reaction Ni(CH3N(CH3)CH2CHN(CH3)CH3)* → Ni* + CH3N(CH3)CH2CHN(CH3)CH3* on Ni-terminated δ-Ni2Si(100) (axes b < a < c)
functional: rev-vdW-DF2
Ni-N distance in the transition state (breaking bond): 2.95 Å
magnitude of the transition state's imaginary frequency (rigid slab): 89 cm-1
net Bader charge on the adsorbate in the transition state: -0.10 e
zero-point correction to the forward barrier: -0.06 eV

wurtzite Al0.75Sc0.25N with Zn on 6.25% of the cation sites and compensating vacancies on 2.08% of the N sites, stress-free, one quasi-random Al33Sc12Zn3N47 cell
functional: r²SCAN+rVV10
remark: not checked against measurements
lattice constant a: 3.235 Å
lattice constant c: 5.033 Å

MeSO3H adsorbed on Ru(0001), with a quarter layer of O in hcp hollows (2×2), not dissociated, surface concentration 0.99E14 cm-2
functional: r²SCAN+rVV10
remark: at best metastable, as a reacted form is lower in r2SCAN+rVV10
deformation energy of the surface: 0.06 eV
deformation energy of the adsorbate: 0.25 eV
interaction energy of the deformed adsorbate and surface: -1.72 eV
nonlocal dispersion term of the adsorption energy: -0.41 eV

vacuum-separated Hf0.5Zr0.5O2 (001) slab containing 3 cation planes and constructed from the non-centrosymmetric orthorhombic structure (space group Pca2_1), polar c axis, layer-by-layer Hf/Zr ordering, OH⁻ and H⁺ adsorbed on the positive and negative faces respectively, each at 1 per 26 Å²
functional: r²SCAN+rVV10
remark: not checked against measurements
mean bond length of O bound to 2 cations (at the polarization's positive face): 2.00 Å
mean Bader charge of O bound to 2 cations (at the polarization's positive face): -1.29 e
mean bond length of O bound to 4 cations (at the polarization's positive face): 2.23 Å
mean Bader charge of O bound to 4 cations (at the polarization's positive face): -1.35 e
mean bond length of OH bound to 2 cations (at the polarization's positive face): 2.23 Å
mean Bader charge of OH bound to 2 cations (at the polarization's positive face): -0.71 e

Rh (Fm-3m), Hf diffusion via vacancies, Rh-site substitutional–vacancy pair, vacancy also on the Rh site
functional: PBEsol on r²SCAN geometries
remark: not checked against measurements
migration barrier (in all three dimensions): 2.00 eV
top of the highest hop in which the guest moves (above the lowest guest-vacancy pair): 1.09 eV
solute-vacancy binding energy (positive if they attract): 0.16 eV

MoSi2 (I4/mmm), (103) facet, structure type C11b, slab: 16.2 Å, surface cell: 1×1, relaxed, layer spacing at cleavage plane: 2.00 Å, termination: Mo + Si on each face, site: topmost Si
functional: DFT-r2SCAN
remark: r2SCAN probably overstates the clean faces' magnetism
outward displacement from the bulk site: 0.03 Å
lateral displacement from the bulk site: 0.02 Å
Bader charge: -0.16 e
shortest Si-Si distance: 2.571 Å

aqueous conversion of [TiO(C3H4O4)(H2O)4]²⁺ (distorted octahedral, singlet, ligand bound by 1 carboxyl O, protonated at carboxyl O ×2) to [Ti(C3H3O4)(OH)(H2O)3]²⁺ (octahedral, singlet, ligand bound by 2 carboxyl O, protonated at carboxyl O), balanced by liquid water; ligand, in any protonation state: malonate
functional: LC-ωPBE-D3(BJ)/SMD//B3LYP-D4 with no outer waters
remark: not checked against measurements
standard Gibbs energy change at 25 °C: 11.4 kJ/mol

2H-WSe2 (P63/mmc), O-O pair (O_Se–O_Se), 2H polytype, at the measured lattice, charge 0, atom: W with 2 O at 2.07 Å and 4 Se at 2.53 to 2.54 Å, 2.1 Å from the defect
functional: PBEsol ΔSCF on r²SCAN geometries
remark: such values missed their lab check, which had only other elements
core-level W 4f binding-energy shift (relative to the perfect crystal): 0.53 eV

Ni adatom on Ni/Si-terminated fluorite NiSi2(110), surface reconstruction not considered
functional: DFT-r2SCAN
remark: not checked against measurements; this ideal face wouldn't be stable in equilibrium
Vineyard attempt frequency (along [-110]): 0.37 THz
magnitude of the saddle's imaginary frequency (along [-110]): 2.8 THz

InGaZnO4 (P2/m), N on O's site next to Sn on Ga's site, Ga and Zn ordered in rows, charge +1, spin 1/2, on the O site with 2 Ga and 2 Zn at a mean 2.03 Å, about C1 symmetry, nucleus: O with 1 Zn at 1.99 Å and 3 In at 2.16 to 2.17 Å, 2.89 Å from the atom with the most spin
functional: r²SCAN on HSE06 geometries
remark: in a test radical the isotropic part was over 25% off the all-electron value
isotropic ¹⁷O hyperfine coupling a: -11.1 MHz
axial ¹⁷O hyperfine coupling b (A∥ = a + 2b): -6.57 MHz

W(110) (clean surface), C6H6 adsorbed, supercell area 1.13 nm², p_gas = 10 Pa
functional: transition-state theory on r²SCAN+rVV10
log10 of the equilibrium fractional coverage by the intact molecule, ignoring reactions (250 °C): 0.0

O vacancy in amorphous In–Ga–Zn–O with a cation ratio In:Ga:Zn of 3:1:1, N = 168 atoms, sample 7
functional: r²SCAN + transition-state theory
remark: a learned potential made the glass; not checked against measurements; corrected for the glass's own relaxation
log10 of the defect's diffusivity in cm²/s (at 300 °C, Fermi level at the conduction band minimum, with trapping at charge 0): -8.9

layered hexagonal AlN co-doped with 8.33 cat% Ca and 8.33 cat% Si, held flat, epitaxially strained to the (0001) plane of the wurtzite phase at +1% biaxial strain, single Al40Ca4Si4N48 SQS
functional: DFT (LDA)
remark: the same calculation in HSE06 missed its lab check
computed band gap (counting any defect levels): 3.13 eV

MoCl4(g) + 2 H2(g) → Mo(s) + 4 HCl(g)
functional: CCSD(T) with measured sublimation enthalpies
reaction enthalpy at 298 K: -0.63 eV

amorphous phase of Si4O5N2, one triplet O2 molecule, one simulation cell's bottleneck, Si7N3O4 ring, centered 2.1 Å from the closest atom of the pristine glass, closest contact O···O = 2.40 Å
functional: transition-state theory on r²SCAN+rVV10
remark: not checked against measurements; a learned potential made the glass; the search can miss sites where the gas takes an electron or reacts; uncertain by an order of magnitude or more; a real film may be far more permeable
log10 of the permeability in mol/(m s Pa) (that cell's, dilute gas, 25 °C): -44.8
log10 of the permeability in mol/(m s Pa) (that cell's, dilute gas, 200 °C): -34.1
log10 of the permeability in mol/(m s Pa) (that cell's, dilute gas, 400 °C): -28.6
log10 of the permeability in mol/(m s Pa) (that cell's, dilute gas, 900 °C): -22.9

fluorinated bixbyite Y2O3(111), with 3.1 bridging F per nm², surface F atom (bonded to 3 Y; level with the surface's top heavy atom)
functional: r²SCAN ΔSCF on r²SCAN+rVV10 geometries
remark: its lab check passed, but had no case like this
core-level F 1s binding energy (from the vacuum level, calibrated to one measured line): 689.05 eV

amorphous SiO2 with 4.1 OH per nm², reaction O-H* + Ru(EtCp)(NC4H4) → O-Ru(EtCp)* + pyrrole (Ru(EtCp)(NC4H4) = (ethylcyclopentadienyl)(pyrrolyl)ruthenium) at a full inhibitor layer of acetic acid (bound by AcOH + OH* → C2H3O2* + H2O; 3.4 per nm²), less one molecule per cell,, 1.45 nm² cell
functional: r²SCAN+rVV10
remark: one patch of a glass that a learned potential made; the slab has a lower form
reacting H-N distance at the transition state: 1.04 Å
reacting Ru-O distance at the transition state: 2.56 Å
reacting O-H distance at the transition state: 1.74 Å
reacting Ru-N distance at the transition state: 2.59 Å
reacting Ru-C distance at the transition state (shortest of 4): 2.22 Å
reacting Ru-C distance at the transition state (longest of 4): 2.33 Å

anatase (TiO2), missing Ti atom (v_Ti), charge 0, spin 1, about C1 symmetry, nucleus: O with 1 O at 1.21 Å, part of the defect and with the most spin
functional: r²SCAN on HSE06 geometries
remark: the state is in doubt; in a test radical the isotropic part was over 25% off the all-electron value
isotropic ¹⁷O hyperfine coupling a: -56.8 MHz
axial ¹⁷O hyperfine coupling b (A∥ = a + 2b): 47.3 MHz

the aqueous equilibrium [TaO(OH)3(H2O)2] + C4H7NO4 ⇌ [Ta(C4H5NO4)(OH)3] + 3 H2O, ligand, in any protonation state: L-aspartate
functional: r²SCAN-D4/SMD//B3LYP-D4 with no outer waters
remark: not checked against measurements, and ωB97M-V/SMD's mean absolute error on binding constants is 8.1 log units
log10 of the equilibrium constant at 25 °C: 7.7

a-InGaZnO (In:Ga:Zn = 1:1:4), In atom (with a share of the trapped electrons; neighbours O at 2.06, 2.06, 2.12 and 2.23 Å; nearest metal Zn at 2.82 Å; 1.92 Å from the defect) at an O vacancy (charge 0; the missing O was bonded to 1 In and 3 Zn; nearest metals Zn at 1.5 Å, Zn at 1.7 Å, In at 1.9 Å, Zn at 2.5 Å and Zn at 3.6 Å)
functional: DFT-r2SCAN
remark: a learned potential made the glass
gain of s electrons in the atom's sphere (relative to the same atom without the defect): 0.04

amorphous In-Zn-O with In:Zn = 1:5, Zn atom (bonded to 4 O; 2.70 Å from the defect) at interstitial H (charge +1; as a hydroxyl; nearest metals Zn at 2.5 Å, Zn at 2.5 Å, Zn at 2.5 Å, Zn at 2.6 Å and Zn at 2.7 Å)
functional: DFT-r2SCAN
remark: not checked against measurements; a learned potential made the glass; without the cell's charged background, about 0.2 eV higher per unit of positive charge; with the core hole its sign may differ
initial-state Zn 1s binding-energy shift (relative to its element's mean in the defect-free film): 0.59 eV
initial-state Zn 1s binding-energy shift (relative to the same atom without the defect): 0.16 eV

HF2⁻-induced Si–Si bond breaking in water at a SiH(OH)-Si edge position of the H-passivated Si10 cage mimicking Si(100), 3 added explicit waters, c(etchant) = 1 mol/L, along the associative path
functional: PBE0-D3(BJ)/SMD//B3LYP-D4
remark: this method missed its lab check; the change with temperature is unreliable; the vibrations don't confirm a saddle
log10 of the Eyring rate per bond in s⁻¹ (80 °C, 1 mol/L of etchant): 2.3

vapor-phase ligand metathesis of ZrCl4 with Si2H6 giving ZrHCl3 and SiH3SiH2Cl
functional: r²SCAN-D4//ωB97X-D3(BJ)
remark: not checked against measurements
reaction enthalpy at 298 K: 121.2 kJ/mol

sulfur at the Σ9 (221)[1-10] symmetric tilt grain boundary in fcc copper, one Cu atom replaced by solute per 0.77 nm² of GB, 0.5 Å from the boundary plane
functional: DFT-r2SCAN
remark: this method missed its lab check
segregation energy from a substitutional site in bulk Cu (negative if bound): -0.75 eV

Ru(0001)/a-SiO2/Ru(0001) MIM structure with 1.1 added oxygen atoms per nm², mean line of the regular O atoms 3 to 5.5 Å from the metal in the amorphous SiO2 in a stack
functional: r²SCAN ΔSCF
remark: one small model of the interface; the oxide's binding energies are probably too high
core-level O 1s binding energy (from the Fermi level, calibrated to one measured line): 532.27 eV

GaAs (F-43m) with 6.25% of the Ga atoms replaced by Zn (1.4×10²¹ cm⁻³), periodically repeated neutral dopants, lattice constants fixed at the undoped r2SCAN values, no SOC
functional: LAK on r²SCAN geometries
remark: not checked against measurements
energy of the conduction valley at L relative to the band edge (undoped host): 0.276 eV
change on doping in the energy of the conduction valley at L relative to the band edge: -0.003 eV

a free-standing (011) film of 8 cation layers cut from monoclinic (P21/c) HfO2, with 2 H2O taken up on each face per 37 Å² cell
functional: LDA on r²SCAN+rVV10 geometries
remark: not checked against measurements; sensitive to the arrangement of H
magnitude of the difference between its faces' vacuum levels: 0.01 eV

β-Si3N4(0001) substrate with reactive-site densities of 6.0 NH2/nm² and 6.0 NH/nm², reaction N-H* + Zr(NEtMe)4 → N-Zr(NEtMe)3* + HNEtMe (first ligand exchange), surface cell area 1.50 nm²
functional: transition-state theory on r²SCAN+rVV10
remark: this method missed its lab check on barriers
log10 of the rate constant of crossing the barrier in s⁻¹ (from the adsorbed state, 100 °C): 3.6
log10 of the rate constant of crossing the barrier in s⁻¹ (from the adsorbed state, 200 °C): 5.4
log10 of the rate constant of crossing the barrier in s⁻¹ (from the adsorbed state, 300 °C): 6.7
log10 of the rate constant of crossing the barrier in s⁻¹ (from the adsorbed state, 400 °C): 7.5

a-InGaZnO (In:Ga:Zn = 4:2:3), Zn atom (bonded to 4 O; 2.55 Å from the defect) at an O vacancy holding one H (charge -1; as H on metal; the missing O was bonded to 1 In, 1 Ga and 2 Zn; nearest metals In at 1.4 Å, In at 2.1 Å, In at 2.1 Å, Zn at 3.0 Å and Ga at 3.4 Å)
functional: LAK on r²SCAN geometries
remark: such values missed their lab check; a learned potential made the glass; metals trap two of the electrons, and in HSE06 such forms are almost never as stable as charge +1
quadrupole coupling C_Q of ⁶⁷Zn: 46.8 MHz

gaseous HfH2Cl, name: chlorodihydridohafnium
functional: ωB97M-V//ωB97X-D3(BJ)
remark: not checked against measurements; spin-contaminated
adiabatic electron affinity: 0.78 eV
anion vertical detachment energy: 1.12 eV

a-SiCN:H with 39 at.% H (modeled as Si36N22C28H54), reaction Si-CH3 + HCl → Si-Cl + CH4 of one molecule with one Si-CH3 bond, for one representative 1.86 Å Si–C bond, attacked Si coordinated by 2 N and 2 C, leaving C by 3 H and 1 Si, at 110°, 110° and 113° to the breaking bond
functional: r²SCAN on r²SCAN+rVV10 geometries
remark: barely checked against measurements; the glass is a bond-switching model; probably about 0.2 eV too low, to judge by coupled cluster on molecules; the highest of 2 saddles; a higher saddle may lie on the way
transition-state energy (relative to the free gas and the empty glass): 1.45 eV
activation barrier (from the molecule's lowest state beside the bond): 1.40 eV

complex formed between HfI4 and Si(OH)(OSiH3)3 in the gas phase before they react to yield Hf(OH)I3 and SiI(OSiH3)3, singlet; second reactant: a molecular model of a lone silanol; surface modeled: silica
functional: r²SCAN-D4//ωB97X-D3(BJ)
remark: not checked against measurements
enthalpy at 298 K relative to the separated reactants: -60.5 kJ/mol